Relaxed structures from a DFT study of these cases:
- an O vacancy with 2 N in place of 2 O beside it near the interface of orthorhombic Hf0.5Zr0.5O2(100) on amorphous Al2O3
- an O vacancy near the interface of orthorhombic Hf0.5Zr0.5O2(100) on amorphous Al2O3

They can include metastable forms and reference structures, such as a clean host or a free molecule. Learned potentials proposed many of the starting structures, and made any amorphous part.

A periodic cell (Al54Hf25N2O178Zr25, charge +2), relaxed in r2SCAN:
284
Lattice="11.3069 0 0 0.0483 11.343 0 0 0 24.4208" pbc="T T T"
O 6.187 1.591 0.097
O 7.098 3.972 0.071
O 3.616 8.175 0.115
O 7.522 8.681 0.105
O 4.481 10.764 0.094
O 1.389 3.4 0.176
O 4.676 4.482 0.214
O 8.642 6.118 0.175
O 10.071 10.08 0.379
O 8.925 2.16 0.462
O 11.123 6.447 0.493
O 1.796 10.978 0.528
Zr 6.407 11.098 0.95
Zr 1.901 1.634 1.146
Zr 4.137 6.388 1.061
Zr 8.855 4.24 1.165
Zr 11.085 8.344 1.246
Hf 1.073 5.051 1.431
Hf 9.857 0.615 1.544
Hf 5.524 3.035 1.462
Hf 7.532 7.22 1.51
Hf 3.241 9.732 1.462
O 3.777 1.816 1.808
O 8.159 10.938 1.965
O 10.644 4.029 2.067
O 1.537 8.599 2.067
O 5.91 6.173 2.229
O 9.427 7.916 2.41
O 0.395 1.132 2.5
O 2.787 5.634 2.53
O 5.074 10.212 2.477
O 7.294 3.408 2.567
O 6.055 1.212 2.699
O 3.848 7.998 2.736
O 1.619 3.391 2.788
O 8.354 5.67 2.791
O 10.567 10.26 2.849
O 0.356 6.408 3.082
O 7.078 8.539 3.103
O 2.629 10.944 3.12
O 9.374 1.766 3.2
O 4.862 3.936 3.218
Zr 4.335 0.644 3.723
Zr 8.786 9.663 3.706
Zr 11.133 2.886 3.787
Zr 2.098 7.431 3.79
Zr 6.572 5.13 3.867
Hf 7.542 1.846 4.072
Hf 3.059 4.083 4.115
Hf 9.867 6.372 4.069
Hf 5.308 8.661 4.089
Hf 0.791 10.897 4.096
O 3.158 2.023 4.632
O 0.928 8.861 4.645
O 7.699 11.12 4.622
O 9.985 4.341 4.656
O 5.426 6.62 4.701
O 0.13 1.275 5.135
O 2.395 5.825 5.13
O 9.197 8.096 5.079
O 4.666 10.395 5.131
O 6.919 3.533 5.19
O 5.782 1.309 5.365
O 1.288 3.552 5.408
O 8.073 5.835 5.378
O 3.534 8.133 5.394
O 10.345 10.373 5.432
O 8.832 2.026 5.822
O 4.328 4.298 5.843
O 11.119 6.57 5.806
O 6.606 8.86 5.802
O 2.068 11.08 5.843
Zr 1.928 1.786 6.41
Zr 8.734 4.086 6.404
Zr 4.206 6.373 6.41
Zr 10.987 8.635 6.397
Zr 6.488 10.91 6.383
Hf 9.963 0.615 6.726
Hf 5.473 2.878 6.733
Hf 0.96 5.151 6.714
Hf 7.744 7.428 6.696
Hf 3.242 9.707 6.75
O 3.768 1.711 7.302
O 10.569 4.011 7.308
O 6.055 6.273 7.263
O 1.517 8.599 7.31
O 8.296 10.821 7.304
O 0.433 1.109 7.747
O 2.721 5.662 7.721
O 9.498 7.947 7.732
O 7.236 3.419 7.764
O 5.035 10.208 7.818
O 6.13 1.163 8.028
O 1.601 3.39 8.047
O 8.431 5.668 7.982
O 3.891 7.964 8.033
O 10.615 10.204 8.057
O 9.378 1.794 8.471
O 4.881 3.995 8.493
O 0.382 6.296 8.456
O 7.135 8.515 8.458
O 2.664 10.804 8.529
Zr 4.375 0.593 9.043
Zr 11.088 2.874 9.038
Zr 6.598 5.175 9.002
Zr 2.094 7.414 9.021
Zr 8.798 9.724 9.081
Hf 3.076 4.027 9.347
Hf 9.881 6.382 9.303
Hf 0.795 10.786 9.322
Hf 7.573 1.903 9.385
Hf 5.363 8.604 9.412
O 3.19 1.991 9.937
O 5.386 6.569 9.893
O 10.079 4.384 10.013
O 0.89 8.797 9.953
O 7.722 11.234 9.953
O 0.146 1.187 10.323
O 2.455 5.751 10.251
O 9.295 8.097 10.339
O 6.989 3.622 10.359
O 8.076 5.891 10.523
O 4.721 10.343 10.543
O 5.729 1.38 10.71
O 1.289 3.494 10.71
O 3.495 8.08 10.704
O 10.292 10.419 10.702
O 6.856 8.973 11.004
O 8.883 2.098 11.133
O 11.057 6.618 11.22
O 2.067 10.922 11.22
O 4.349 4.263 11.253
Zr 1.876 1.581 11.51
Zr 4.055 6.276 11.64
Zr 8.593 4.186 11.663
Zr 10.937 8.707 11.707
Zr 6.544 10.924 11.686
Hf 7.884 7.413 11.847
Hf 0.746 5.048 11.89
Hf 10.017 0.736 12.077
Hf 3.354 9.581 12.108
Hf 5.306 2.733 12.243
O 5.919 7.017 12.396
O 10.404 4.151 12.693
O 2.273 5.994 12.716
O 8.42 10.928 12.695
O 3.388 1.976 12.772
O 1.397 8.623 12.842
O 0.404 1.664 12.928
O 7.086 3.351 12.984
O 8.168 5.729 13.11
O 6.007 0.9 13.226
N 9.313 8.205 13.169
O 5.246 9.745 13.204
O 10.906 10.404 13.331
O 3.697 7.727 13.483
O 9.455 1.981 13.893
O 1.336 3.917 13.886
Al 5.407 7.723 13.904
O 2.863 10.477 13.903
Al 10.968 2.995 13.962
Al 9.22 9.893 13.999
O 4.384 3.803 14.122
Al 1.997 7.178 14.084
Al 2.847 2.925 14.175
Al 1.183 9.937 14.251
Al 7.944 2.704 14.36
O 0.231 6.423 14.521
Al 10.042 7.41 14.738
Al 6.479 0.245 14.8
Al 7.622 5.673 14.788
O 5.847 6.075 14.786
Al 4.229 10.006 14.983
Al 4.404 5.136 15.228
O 7.893 10.439 15.18
O 2.715 5.815 15.343
O 1.613 8.452 15.334
O 8.098 4.104 15.439
Al 0.933 4.99 15.425
O 7.091 1.714 15.466
N 5.504 8.629 15.461
O 10.157 9.067 15.505
O 2.309 2.195 15.583
O 10.802 3.863 15.607
O 8.789 6.648 15.734
O 0.836 11.002 15.693
O 5.131 11.319 15.808
Al 1.653 0.975 16.536
O 3.329 9.886 16.533
Al 9.38 3.932 16.695
Al 11.126 9.965 16.681
Al 8.316 10.244 16.919
O 4.424 4.855 16.969
Al 2.269 8.613 16.982
Al 6.214 8.153 17.12
Al 7.348 1.922 17.171
O 1.174 5.208 17.249
O 9.092 2.283 17.314
O 7.926 8.618 17.429
Al 2.919 5.622 17.541
O 6.658 6.428 17.456
O 9.878 10.887 17.468
Al 4.394 10.988 17.509
O 7.336 0.214 17.701
Al 8.588 6.862 17.698
O 2.806 0.6 17.834
O 0.481 1.404 17.797
O 6.471 3.198 17.818
O 3.138 7.345 17.79
Al 5.937 4.821 17.911
O 0.82 9.172 17.89
O 9.035 5.065 17.996
O 5.363 9.404 17.996
Al 10.121 1.169 18.272
O 10.364 7.153 18.259
Al 0.222 5.838 18.609
O 5.109 0.351 18.97
Al 1.669 1.073 19.188
O 3.134 5.326 19.343
Al 0.078 8.321 19.335
Al 6.924 0.085 19.428
O 1.245 6.972 19.504
O 5.877 4.896 19.674
O 8.01 6.781 19.727
Al 5.022 9.181 19.677
O 10.209 2.123 19.804
O 1.701 2.828 19.772
O 10.87 4.736 19.81
Al 3.086 7.217 19.806
O 5.021 7.441 19.891
O 3.247 9.17 19.879
O 8.813 0.172 19.97
Al 9.064 5.123 19.97
O 0.548 11.181 19.998
O 9.851 8.89 20.148
O 6.837 1.614 20.34
O 8.126 3.697 20.328
Al 3.073 3.861 20.28
Al 6.335 6.414 20.345
Al 4.475 1.064 20.44
O 4.469 2.818 20.36
Al 0.107 3.196 20.431
O 6.426 10.034 20.366
O 2.8 0.516 20.492
Al 6.282 3.351 20.507
Al 8.613 1.962 20.639
Al 10.263 10.585 20.662
Al 2.072 10.228 20.756
O 0.845 8.921 20.986
Al 8.916 7.698 21.154
O 9.325 5.977 21.585
O 3.05 7.159 21.821
O 5.015 0.3 21.973
O 2.528 4.29 21.962
O 7.743 8.708 22.037
O 0.226 2.759 22.139
O 6.44 6.235 22.085
Al 6.33 10.309 22.116
O 6.259 3.496 22.306
O 8.75 2.046 22.399
O 0.463 6.346 22.449
Al 0.27 8.112 22.423
O 2.781 10.1 22.433
O 10.298 10.566 22.413
O 5.298 8.893 22.543
Al 2.13 5.894 22.652
Al 3.595 8.556 22.809
Al 1.8 2.976 22.934
O 9.864 7.982 22.899
Al 3.651 0.143 23.108
Al 6.589 7.776 23.107
Al 10.061 5.986 23.305
O 2.73 1.592 23.401
Al 7.333 2.472 23.443
Al 10.19 2.463 23.414
Al 6.047 4.967 23.408
Al 8.845 9.582 23.409
O 7.441 10.877 23.395
O 10.023 4.211 23.785
O 0.809 8.932 23.846
Al 0.248 10.681 23.823
O 11.132 1.1 24.246
O 5.923 6.678 24.334
O 2.396 5.837 24.389

A periodic cell (Al54Hf25N2O178Zr25, charge +2), relaxed in r2SCAN:
284
Lattice="11.3069 0 0 0.0483 11.343 0 0 0 24.4208" pbc="T T T"
O 6.201 1.572 0.107
O 7.123 3.962 0.076
O 3.638 8.163 0.092
O 7.51 8.697 0.135
O 4.511 10.735 0.089
O 1.425 3.396 0.191
O 4.692 4.465 0.229
O 8.664 6.107 0.244
O 10.091 10.1 0.378
O 8.926 2.145 0.457
O 1.835 10.988 0.515
O 11.168 6.473 0.553
Zr 6.427 11.081 0.964
Zr 4.152 6.379 1.063
Zr 1.917 1.634 1.161
Zr 8.858 4.237 1.204
Zr 11.103 8.361 1.245
Hf 1.093 5.055 1.439
Hf 5.538 3.026 1.466
Hf 7.546 7.213 1.527
Hf 3.26 9.717 1.457
Hf 9.872 0.619 1.552
O 3.797 1.805 1.808
O 8.181 10.935 1.968
O 10.661 4.037 2.091
O 1.554 8.599 2.071
O 5.921 6.168 2.246
O 9.45 7.915 2.425
O 0.41 1.132 2.507
O 2.806 5.631 2.539
O 5.088 10.204 2.471
O 7.302 3.402 2.575
O 6.072 1.198 2.701
O 3.865 7.992 2.728
O 1.637 3.385 2.795
O 8.358 5.665 2.828
O 10.586 10.258 2.844
O 0.387 6.387 3.125
O 7.097 8.544 3.113
O 2.641 10.944 3.106
O 9.386 1.775 3.2
O 4.872 3.923 3.224
Zr 4.343 0.646 3.718
Zr 8.806 9.661 3.709
Zr 11.147 2.893 3.793
Zr 2.111 7.43 3.793
Zr 6.574 5.13 3.881
Hf 7.553 1.846 4.073
Hf 3.071 4.086 4.118
Hf 9.886 6.372 4.074
Hf 5.324 8.661 4.084
Hf 0.807 10.899 4.091
O 3.164 2.024 4.629
O 0.943 8.864 4.648
O 7.714 11.125 4.616
O 9.997 4.341 4.669
O 5.439 6.626 4.713
O 0.138 1.277 5.135
O 2.409 5.829 5.143
O 9.209 8.095 5.084
O 4.675 10.395 5.111
O 6.931 3.531 5.196
O 5.787 1.314 5.358
O 1.299 3.558 5.412
O 8.079 5.834 5.394
O 3.545 8.135 5.39
O 10.355 10.375 5.421
O 8.842 2.032 5.819
O 4.346 4.31 5.842
O 11.126 6.575 5.821
O 6.62 8.866 5.791
O 2.08 11.089 5.827
Zr 1.935 1.791 6.405
Zr 8.746 4.091 6.405
Zr 4.213 6.381 6.412
Zr 10.995 8.639 6.395
Zr 6.498 10.914 6.368
Hf 9.972 0.619 6.713
Hf 5.486 2.885 6.727
Hf 0.973 5.159 6.716
Hf 7.753 7.435 6.69
Hf 3.244 9.71 6.732
O 3.774 1.74 7.289
O 10.58 4.03 7.308
O 6.057 6.295 7.279
O 1.524 8.595 7.309
O 8.309 10.827 7.286
O 0.437 1.118 7.745
O 2.733 5.667 7.735
O 9.505 7.951 7.73
O 7.243 3.432 7.766
O 5.03 10.219 7.769
O 6.139 1.17 8.01
O 8.43 5.678 7.99
O 3.895 7.971 8.034
O 10.624 10.207 8.046
O 1.61 3.399 8.051
O 7.141 8.542 8.432
O 9.39 1.813 8.453
O 4.893 4.013 8.493
O 0.392 6.305 8.465
O 2.654 10.835 8.491
Zr 4.373 0.6 9.011
Zr 11.091 2.894 9.034
Zr 6.603 5.192 9.008
Zr 2.096 7.425 9.021
Zr 8.8 9.729 9.061
Hf 3.087 4.047 9.342
Hf 9.884 6.386 9.299
Hf 0.793 10.836 9.302
Hf 7.585 1.932 9.357
Hf 5.372 8.623 9.389
O 3.22 2.014 9.946
O 5.421 6.593 9.93
O 7.747 11.262 9.909
O 10.07 4.391 10.002
O 0.933 8.842 9.971
O 0.147 1.226 10.324
O 2.458 5.759 10.269
O 9.303 8.105 10.328
O 6.992 3.639 10.362
O 4.717 10.354 10.425
O 8.091 5.904 10.541
O 5.751 1.4 10.671
O 1.302 3.516 10.71
O 3.499 8.067 10.688
O 10.284 10.443 10.683
O 6.895 8.995 10.967
O 8.874 2.112 11.117
O 11.08 6.647 11.204
O 2.048 10.993 11.155
O 4.366 4.291 11.261
Zr 1.893 1.641 11.518
Zr 6.572 10.967 11.623
Zr 8.599 4.193 11.673
Zr 4.084 6.291 11.662
Zr 10.905 8.73 11.679
Hf 0.792 5.097 11.876
Hf 7.866 7.429 11.852
Hf 3.192 9.574 12.013
Hf 10.009 0.754 12.066
Hf 5.328 2.718 12.194
O 5.911 7.067 12.467
O 10.435 4.196 12.659
O 2.295 6.051 12.726
O 8.406 10.952 12.708
O 3.411 2.066 12.79
O 1.369 8.657 12.838
O 5.11 9.815 12.756
O 0.41 1.667 12.916
O 7.072 3.344 12.972
O 8.112 5.728 13.122
N 9.313 8.226 13.148
O 5.965 0.874 13.207
O 10.882 10.439 13.322
O 3.688 7.792 13.539
O 9.453 2.031 13.833
O 2.763 10.605 13.815
Al 10.993 3.011 13.895
O 1.379 3.953 13.855
Al 5.379 7.803 13.954
Al 9.208 9.91 14.016
Al 2.003 7.218 14.1
Al 2.906 3.015 14.2
O 4.413 3.955 14.179
N 5.555 9.656 14.179
Al 7.91 2.661 14.337
Al 1.117 9.981 14.252
O 0.245 6.432 14.512
Al 10.072 7.434 14.689
Al 6.426 0.078 14.779
Al 7.606 5.7 14.805
O 5.837 6.361 14.977
Al 4.018 10.415 15.004
Al 4.397 5.275 15.295
O 1.599 8.505 15.326
O 7.958 10.408 15.262
O 7.127 1.593 15.411
O 8.075 4.089 15.429
Al 0.941 4.992 15.41
O 2.7 5.89 15.384
O 10.856 3.794 15.529
O 10.219 9.065 15.476
O 2.333 2.214 15.569
O 8.796 6.694 15.66
O 0.824 11.04 15.715
O 4.991 0.223 15.897
Al 1.621 1.041 16.549
O 3.354 9.879 16.51
Al 9.451 3.828 16.589
Al 11.124 9.97 16.699
O 4.419 4.95 17.034
Al 2.261 8.634 16.968
Al 8.277 10.172 16.986
Al 7.329 1.859 17.11
O 1.141 5.174 17.243
O 9.074 2.237 17.296
O 6.866 6.227 17.509
Al 8.739 6.793 17.533
O 9.854 10.835 17.519
Al 4.375 11.03 17.492
Al 2.853 5.647 17.604
O 7.945 8.53 17.553
O 7.297 0.18 17.741
O 2.792 0.637 17.839
O 0.449 1.413 17.818
O 6.432 3.111 17.799
O 9.527 5.1 17.756
O 5.405 9.39 17.794
Al 5.936 4.731 17.947
O 3.054 7.374 17.866
Al 6.326 7.905 17.897
O 0.862 9.226 17.914
O 10.362 7.316 18.101
Al 10.09 1.14 18.305
Al 11.233 5.758 18.458
O 5.031 0.086 19.104
Al 1.65 1.078 19.2
Al 0.036 8.306 19.285
O 3.121 5.383 19.407
Al 7.004 0.084 19.478
O 1.047 6.862 19.456
O 5.614 7.642 19.539
Al 5.07 9.389 19.573
O 5.847 4.889 19.706
O 10.212 2.154 19.806
O 1.698 2.848 19.77
O 8.185 6.628 19.836
Al 2.772 7.225 19.828
O 10.809 4.778 19.937
O 3.337 9.084 19.915
O 8.854 0.2 19.959
O 0.552 11.159 20.001
O 9.878 8.864 20.219
O 6.83 1.614 20.327
O 4.457 2.79 20.331
O 8.102 3.707 20.327
Al 3.073 3.875 20.296
Al 0.112 3.219 20.449
Al 9.099 5.107 20.357
Al 6.464 6.371 20.365
O 6.554 10.025 20.382
O 2.781 0.504 20.495
Al 4.455 1.039 20.481
Al 6.26 3.34 20.548
Al 8.623 1.991 20.646
Al 2.098 10.203 20.748
Al 10.28 10.582 20.675
O 0.93 8.851 20.944
Al 8.979 7.676 21.276
O 3.062 7.135 21.768
O 9.267 5.968 21.866
O 5.021 0.265 21.979
O 2.546 4.281 21.976
O 6.368 6.224 22.088
O 7.761 8.662 22.081
Al 6.354 10.283 22.124
O 0.241 2.761 22.151
O 6.253 3.469 22.33
O 8.772 2.078 22.399
Al 0.312 8.123 22.43
O 2.804 10.083 22.417
O 10.344 10.588 22.413
O 0.489 6.362 22.476
O 5.313 8.866 22.512
Al 2.143 5.885 22.67
Al 3.614 8.538 22.786
Al 1.816 2.969 22.949
O 9.915 8.035 22.954
Al 3.657 0.12 23.131
Al 6.588 7.759 23.128
O 2.756 1.586 23.388
Al 10.211 2.469 23.439
Al 6.047 4.944 23.431
Al 8.856 9.586 23.445
O 7.471 10.877 23.38
Al 7.361 2.457 23.476
Al 10.126 5.996 23.46
O 0.851 8.956 23.844
Al 0.275 10.696 23.826
O 10.091 4.204 23.863
O 11.158 1.112 24.264
O 2.429 5.83 24.392
O 5.948 6.659 24.352

A periodic cell (Al54Hf25N2O178Zr25, charge +2), relaxed in r2SCAN:
284
Lattice="11.3069 0 0 0.0483 11.343 0 0 0 24.4208" pbc="T T T"
O 6.187 1.588 0.041
O 1.399 3.398 0.147
O 3.634 8.178 0.11
O 7.538 8.704 0.136
O 4.499 10.778 0.088
O 4.705 4.478 0.205
O 8.627 6.118 0.154
O 10.094 10.086 0.385
O 9.044 2.178 0.539
O 11.138 6.455 0.511
O 1.823 10.981 0.537
Zr 6.44 11.076 0.89
Zr 4.139 6.374 1.038
Zr 1.903 1.637 1.121
Zr 8.857 4.235 1.116
Zr 11.098 8.326 1.231
Hf 5.53 3.02 1.424
Hf 1.07 5.054 1.389
Hf 3.253 9.722 1.444
Hf 9.88 0.602 1.543
Hf 7.545 7.199 1.501
O 3.782 1.804 1.798
O 8.167 10.933 1.977
O 10.64 4.053 2.075
O 1.541 8.594 2.083
O 5.91 6.17 2.237
O 9.433 7.9 2.419
O 0.41 1.115 2.498
O 7.29 3.394 2.523
O 2.78 5.624 2.518
O 5.085 10.188 2.462
O 6.06 1.193 2.669
O 3.85 7.976 2.74
O 1.62 3.373 2.762
O 8.35 5.651 2.795
O 10.578 10.23 2.86
O 0.362 6.392 3.111
O 7.085 8.515 3.121
O 2.638 10.915 3.127
O 9.383 1.738 3.226
O 4.859 3.918 3.202
Zr 4.339 0.619 3.684
Zr 8.79 9.637 3.691
Zr 11.127 2.876 3.753
Zr 6.569 5.104 3.841
Zr 2.096 7.408 3.781
Hf 7.537 1.811 4.032
Hf 3.051 4.065 4.081
Hf 9.863 6.344 4.056
Hf 5.309 8.627 4.072
Hf 0.799 10.866 4.079
O 3.15 1.999 4.616
O 7.69 11.088 4.634
O 9.968 4.311 4.655
O 5.429 6.584 4.722
O 0.938 8.835 4.681
O 0.122 1.244 5.118
O 2.391 5.794 5.138
O 9.188 8.06 5.095
O 4.66 10.357 5.114
O 6.907 3.492 5.157
O 5.762 1.274 5.348
O 1.271 3.534 5.388
O 8.062 5.797 5.407
O 3.534 8.089 5.408
O 10.325 10.333 5.429
O 8.812 1.993 5.819
O 4.31 4.266 5.842
O 11.101 6.538 5.828
O 6.594 8.817 5.826
O 2.065 11.054 5.838
Zr 1.912 1.763 6.362
Zr 8.717 4.038 6.381
Zr 4.208 6.325 6.409
Zr 10.959 8.592 6.392
Zr 6.463 10.87 6.358
Hf 9.946 0.578 6.687
Hf 5.455 2.842 6.697
Hf 0.943 5.12 6.7
Hf 7.719 7.379 6.716
Hf 3.215 9.662 6.723
O 3.734 1.712 7.293
O 10.546 3.98 7.285
O 6.045 6.212 7.301
O 1.492 8.537 7.344
O 8.273 10.808 7.328
O 0.413 1.072 7.718
O 7.211 3.364 7.734
O 2.691 5.633 7.754
O 9.479 7.893 7.776
O 4.988 10.171 7.792
O 6.078 1.111 8.013
O 1.567 3.363 8.031
O 8.398 5.624 8.066
O 3.864 7.904 8.057
O 10.607 10.158 8.051
O 9.361 1.731 8.459
O 4.858 3.95 8.499
O 0.339 6.237 8.505
O 7.127 8.505 8.473
O 2.625 10.776 8.497
Zr 4.292 0.6 9.028
Zr 11.065 2.834 8.998
Zr 6.615 5.049 9.03
Zr 2.063 7.369 9.019
Zr 8.792 9.671 9.045
Hf 7.551 1.755 9.324
Hf 3.035 3.966 9.328
Hf 0.777 10.837 9.281
Hf 9.851 6.274 9.381
Hf 5.327 8.629 9.369
O 3.055 1.957 9.926
O 5.528 6.569 9.915
O 9.951 4.237 9.961
O 0.912 8.819 10.007
O 7.643 11.115 9.98
O 0.124 1.197 10.277
O 7.041 3.454 10.329
O 2.444 5.708 10.312
O 9.251 8.026 10.422
O 4.653 10.34 10.453
O 5.63 1.329 10.717
O 3.535 8.045 10.725
O 10.225 10.374 10.689
O 1.253 3.542 10.791
O 8.064 5.729 10.757
O 6.696 8.924 11.042
O 2.004 10.995 11.139
O 8.82 1.827 11.156
O 4.38 4.205 11.157
O 11.176 6.592 11.213
Zr 4.2 6.197 11.508
Zr 1.706 1.635 11.571
Zr 8.71 3.788 11.693
Zr 11.011 8.63 11.655
Zr 6.405 10.899 11.719
Hf 7.723 7.378 11.79
Hf 0.992 5.169 12.011
Hf 3.232 9.669 11.987
Hf 9.85 0.385 12.213
Hf 5.317 2.737 12.223
O 5.776 7.004 12.525
O 10.489 4.332 12.589
O 3.362 1.971 12.695
O 1.539 8.526 12.826
O 6.96 3.747 12.947
O 2.645 6.127 12.856
O 8.278 10.536 12.86
O 0.121 1.602 12.973
O 5 10.021 13.07
O 6.21 1.063 13.225
O 10.974 10.179 13.151
N 9.215 7.823 13.391
O 8.406 6.506 13.547
O 9.136 2.491 13.725
O 1.377 3.891 13.801
O 2.653 10.633 13.772
Al 10.841 3.119 13.876
Al 2.867 2.881 14.131
O 4.412 3.707 14.126
Al 2.155 7.263 14.211
Al 5.503 7.597 14.157
Al 1.092 9.954 14.227
O 3.835 8.168 14.318
Al 7.679 3.157 14.447
O 0.407 6.38 14.436
Al 8.385 9.391 14.407
Al 4.032 10.057 14.743
Al 6.471 0.51 14.885
O 5.751 5.995 14.883
Al 10.344 7.441 14.963
N 6.941 8.272 15.059
Al 4.403 5.009 15.273
Al 7.555 6.297 15.318
Al 1 4.958 15.447
O 2.739 5.725 15.425
O 1.348 8.482 15.38
O 7.881 10.815 15.409
O 10.786 3.969 15.522
O 7.971 4.5 15.53
O 10.007 9.156 15.52
O 6.894 2.061 15.56
O 2.328 2.236 15.568
O 0.758 11.066 15.649
O 5.071 11.272 15.642
O 9.24 6.627 16.073
O 3.286 9.872 16.375
Al 1.672 0.989 16.485
Al 9.378 4.267 16.634
Al 11.069 10.04 16.673
Al 6.562 8.294 16.896
O 4.493 4.858 17.024
Al 2.217 8.667 16.982
Al 8.362 10.477 17.081
Al 7.398 2.131 17.242
O 9.135 2.521 17.167
O 6.874 6.501 17.238
O 1.169 5.213 17.286
Al 4.372 10.955 17.348
Al 2.947 5.645 17.524
O 9.945 11.092 17.518
O 8.124 8.804 17.597
O 0.579 1.552 17.746
O 3.097 7.375 17.724
O 5.427 9.353 17.677
O 7.4 0.451 17.822
O 2.828 0.584 17.766
Al 6.032 4.946 17.904
Al 8.768 6.976 17.921
O 0.77 9.236 17.886
Al 10.21 1.442 18.084
O 6.508 3.288 18.073
O 9.036 5.123 18.142
O 10.479 7.153 18.45
Al 0.339 5.838 18.744
O 5.08 0.114 18.947
Al 1.736 1.093 19.159
O 3.154 5.351 19.322
Al 0.164 8.37 19.406
Al 5.044 9.311 19.429
Al 6.98 0.081 19.504
O 1.339 7.024 19.568
O 10.163 2.092 19.741
O 5.928 5.071 19.651
O 8.017 6.917 19.727
O 3.261 9.242 19.732
O 1.707 2.827 19.77
Al 3.152 7.276 19.776
O 5.045 7.564 19.791
O 10.92 4.704 19.876
Al 9.102 5.098 20.03
O 0.608 11.233 19.996
O 8.717 0.137 20.21
O 4.483 2.838 20.198
Al 3.08 3.874 20.247
O 9.921 8.951 20.186
O 6.748 1.626 20.335
Al 6.285 3.424 20.331
O 8.14 3.678 20.345
O 6.473 9.952 20.296
Al 4.571 1.076 20.382
Al 0.101 3.129 20.428
Al 6.346 6.574 20.365
O 2.877 0.558 20.458
Al 8.575 1.945 20.669
Al 2.142 10.273 20.731
Al 10.301 10.655 20.678
O 0.923 8.972 21.016
Al 8.964 7.749 21.161
O 9.33 6.022 21.579
O 3.122 7.172 21.802
O 5.087 0.285 21.927
O 2.533 4.286 21.934
O 0.212 2.7 22.13
O 6.456 6.301 22.083
O 7.782 8.742 22.059
Al 6.399 10.253 22.059
O 6.163 3.564 22.189
O 8.701 2.07 22.434
O 0.499 6.379 22.434
Al 0.317 8.14 22.432
O 2.86 10.111 22.397
O 10.361 10.593 22.43
Al 2.161 5.91 22.62
O 5.35 8.902 22.581
Al 3.65 8.564 22.8
Al 1.803 2.963 22.902
O 9.904 8.01 22.915
Al 3.721 0.159 23.069
Al 6.63 7.794 23.144
Al 7.174 2.51 23.273
Al 10.086 6.011 23.299
O 2.762 1.591 23.373
Al 10.175 2.457 23.441
Al 6.05 4.997 23.366
Al 8.886 9.608 23.413
O 7.464 10.877 23.382
O 10.06 4.226 23.766
Al 0.286 10.689 23.83
O 0.853 8.946 23.863
O 11.173 1.099 24.25
O 5.933 6.681 24.341
O 7.119 3.941 24.393
O 2.424 5.832 24.36
